Calculated properties

Mo2TaHfGe2 [P4mm]
functional: LAK
ΔHf: -0.3 eV per atom

GaNbTiHf [P4mm]
functional: PET-MAD-S 1.6 (machine-learned potential)
ΔHf: -0.2 eV per atom

Mo4Se3Te5 [Cm]
functional: rev-vdW-DF2
ΔHf: -0.4 eV per atom

ZrSeS4 [P2/m]
functional: rev-vdW-DF2
ΔHf: -0.7 eV per atom

Cu4Co3Ta3 [P3m1]
functional: DFT (PBEsol)
ΔHf: 0.3 eV per atom

CdSn3O4 [I4mm]
functional: rVV10
ΔHf: -1.3 eV per atom

AuBaGe3 [I4mm]
functional: MACE-MPA-0 (machine-learned potential)
ΔHf: -0.5 eV per atom

Ni4ZrMg [F-43m]
functional: r2SCAN meta-GGA
ΔHf: -0.4 eV per atom

AlAgS2 [Pna2_1]
functional: DFT (PBEsol)
ΔHf: -0.8 eV per atom

AlSBr [C2/m]
functional: MS0
remark: doubtful: it includes the strain energy of another functional's geometry
ΔHf: -1.3 eV per atom

OsKOBr4 [C2/m]
functional: DFT-LDA
remark: doubtful: it includes the strain energy of another functional's geometry
ΔHf: -1.2 eV per atom

Ga2ZnSeTe3 [P1], P1 order with 42% unlike pairs
functional: r2SCAN meta-GGA
ΔHf: -0.5 eV per atom

ordered Na0.5Li0.5GeCl3 [R3]
functional: HSE06 hybrid DFT
remark: doubtful: it includes the strain energy of another functional's geometry
ΔHf: -1.2 eV per atom

Zn2CuMgO4 [I-42m]
functional: MACE-MPA-0 (machine-learned potential)
ΔHf: -1.6 eV per atom

SrMg2Pd [Cmcm]
functional: r2SCAN meta-GGA
ΔHf: -0.5 eV per atom

TaPt7 [I4/mmm]
functional: HSE06 hybrid DFT
remark: doubtful: it includes the strain energy of another functional's geometry
ΔHf: -0.5 eV per atom